DFT results

With LAK on r²SCAN geometries, we obtain for a Zn atom (neighbours O at 1.94, 2.01 and 2.10 Å; H at 1.58 Å; nearest metal Zn at 2.73 Å; 1.58 Å from the defect) at interstitial H (charge -1; as H on metal; nearest metals Zn at 1.6 Å, In at 2.6 Å, Zn at 2.7 Å, Ga at 3.1 Å and Zn at 3.1 Å) in amorphous In-Ga-Zn-O (In:Ga:Zn = 5:1:6) (remark: such values missed their lab check; a learned potential made the glass; usually not the lowest form at this charge; includes a lasting rearrangement of the glass) an electric quadrupole interaction constant C_Q(⁶⁷Zn) of -23.9 MHz and an electric field gradient asymmetry parameter of 0.80.
Calculations on an ordered alloy with P on 1 of 16 Ge sites in Ge [Fd-3m] (neutral Ge15P cell of symmetry R3m, in tension along [111], other stresses relaxed) with HSE06 on r²SCAN geometries (remark: not checked against measurements; a rough estimate, from a coarse k-mesh; earlier instabilities weren't tested) yield a theoretical tensile strength (estimated at the strain of the r2SCAN stress peak) of 12.8 GPa.
With PBEsol on rescaled r²SCAN geometries, we obtain for a free-standing 2.2 nm thick (100) film of TaN [Fm-3m] (10 atomic layers) (remark: not checked against measurements) an energy ΔE above the bulk crystalline phase (T = 0 K) of 0.045 eV per atom and a (E − E<sub>bulk</sub>)/A at 0 K (A the nominal surface area) of 0.76 J m-2.
With transition-state theory on r²SCAN+rVV10, we obtain for an individual Sb atom on an uncovered InP(110) substrate (remark: this method missed its lab check on barriers; a lower route may have been missed) a Γ<sub>hop</sub> per path in the easiest direction at 25 °C of 90000 s⁻¹, a Γ<sub>hop</sub> per path in the easiest direction at 100 °C of 2.7e+06 s⁻¹, a Γ<sub>hop</sub> per path in the easiest direction at 250 °C of 1.3e+08 s⁻¹ and a Γ<sub>hop</sub> per path in the easiest direction at 400 °C of 1.1e+09 s⁻¹.
With DFT-r2SCAN, we obtain for a Se<sub>i</sub> center in Se1 Zn1 (net spin 1 μB at charge +1 and 0 μB at charge 0) (remark: such values missed their lab check) a 1D effective phonon energy ħΩ, charge +1, +1/0 CCD of 11 meV, a structural relaxation energy of the q = 0 state from the atomic positions of the q = +1 state of 0.34 eV, a Huang-Rhys parameter for charge state 0, from the relaxed geometry of charge state +1 of 23, a 1D effective phonon energy ħΩ, charge 0, +1/0 CCD of 13 meV and a luminescence band width at 0 K for capture of an electron by the defect with charge +1 of 0.17 eV.
Calculations on the decomposition of *RhCl(CO)<sub>2</sub> to *RhCl(CO) and *CO on NH-modified Rh(211) (NH coverage 7.5 nm⁻²) (1.07 nm² cell) with optB88-vdW//rev-vdW-DF2 (remark: the same calculation in rev-vdW-DF2 missed its lab check on clean surfaces' barriers; the layer rearranges into a higher form than its reference, and a lower one may exist) yield an E<sub>TS</sub> − E(gas-phase reactant) of -2.89 eV and an E<sub>TS</sub>(covered) − E<sub>TS</sub>(clean), both relative to the gas phase of 1.38 eV.
Calculations on a polar o-phase (Pca21) HfO<sub>2</sub> (010) film with 6 layers of metal ions and vacuum on both sides (polar axis c, 2×1 cell, bare, doped with 2 Y for Hf and 1 O vacancy per 53 Å² cell, dopants in the middle layers) with r²SCAN on r²SCAN+rVV10 geometries (remark: not checked against measurements; includes the doped film's leaving its phase) yield a solution energy E<sub>sol</sub> with respect to C-type Y<sub>2</sub>O<sub>3</sub> and monoclinic HfO<sub>2</sub> of -0.443 eV per Y.
Calculations on adsorbed TaCl<sub>5</sub> reacting with adsorbed H to give adsorbed TaCl<sub>4</sub> plus adsorbed HCl on the Si-terminated (10-12) surface of TaSi<sub>2</sub> precovered with 13.8 H per nm² (1.53 nm² cell) with r²SCAN+rVV10//rev-vdW-DF2 (remark: the same calculation in rev-vdW-DF2 missed its lab check on clean surfaces' barriers; the surface itself rearranges; the layer rearranges into a higher form than its reference, and a lower one may exist; the barrier may be too low, as DFT didn't follow the whole path; DFT didn't follow the whole path) yield an activation energy relative to the separately adsorbed reactants of 1.91 eV.
Calculations on magnesium-doped Hf<sub>0.5</sub>Zr<sub>0.5</sub>O<sub>2</sub> in the polar Pca2_1 phase, Mg on 3.12% of cation sites with compensating V_O on 1.56% of O sites ((001) film at +3% biaxial strain, one quasi-random Zr16Hf15MgO63 cell, uniform polarization reversal with oxygen crossing the cation planes, through Pbcm) with HSE06 on r²SCAN+rVV10 geometries yield a computed energy band gap (at the transition state) of 4.64 eV.
With DFT-HSE06, we obtain for Os on Al's site in α-Al2O3 [R-3c] (charge -2, spin 1/2, about C1 symmetry, nucleus: O with 4 Al at 1.84 to 2.05 Å, 4.78 Å from the atom with the most spin) (remark: this charge is never the stable one) a PAW-sphere p spin population of the atom of 0.005 electrons.
Calculations on the reaction Cu(acac)2 → Cu(acac)* + acac* (dissociative adsorption) on bare Co(0001) (0.84 nm² cell) with RPBE//r²SCAN+rVV10 (remark: not checked against measurements) yield a reaction energy relative to the separated reactants of 0.22 eV and a best-site reaction energy, separated reactants to product (best of the sites found) of 0.08 eV.
With r²SCAN on HSE06 geometries, we obtain for Be on B's site next to N on B's site in h-BN [P63/mmc] (at the measured lattice, charge 0, spin 1/2, about Cs symmetry, nucleus: N with 3 B at 1.43 to 1.44 Å, 2.89 Å from the atom with the most spin) a Voronoi atomic spin population ρ of 0.032 electrons.